First-principles data

Calculations on SiMe4 adsorbed on bare rutile SnO2(110) (coverage 0.78 per nm², intact) with r2SCAN+rVV10 yield a shortest bond from adsorbate C to surface Sn of 2.83 Å and a largest change in Si-C bond length on adsorption of 0.018 Å.